Computed values

Q: What does ωB97X-D3(BJ) give for gaseous InCl3(OH2) (name: aquatrichloroindium)?
A: The largest angle subtended at In by Cl and O is 105 deg.